Computed values

According to r2SCAN, CdBi₂HfO₆ [R3] (in the MgBi₂HfO₆ lattice) has a lowest zone-center optical phonon frequency (negative if imaginary) of 94.30 cm-1, a mean electronic dielectric constant ε_∞ of 5.569, a zero-frequency electronic refractive index (directional average) of 2.360 and a Δn (n_e − n_o) of -0.088.

At the PBE0 level, LiHg2BSe4 [I-4] shows a lowest zone-center optical phonon frequency (negative if imaginary) of 32.67 cm-1.